Calculated properties

## NbW3S7Se (Pm, #6), +2% equibiaxial strain in (001)
PBE+D3(BJ) results
lattice constant a: 5.670 Å
lattice constant b: 3.271 Å
lattice constant c: 12.00 Å
density: 7.071 g/cm³
mean distance to the nearest neighbour: 2.434 Å
shortest distance from W to its first shell of neighbours: 2.413 Å

## Co6AsP (C2, #5)
PBEsol results
shortest distance from As to its first shell of neighbours: 2.264 Å
longest distance from As to its first shell of neighbours: 2.430 Å

## titanium niobium selenide Ti3NbSe8 (Pm-3m, #221), at a pressure of 4.5 GPa
PBEsol results
volume: 19.6 Å³/atom

## CaH2O2, isolated sheet
LDA results
electron affinity: 0.73 eV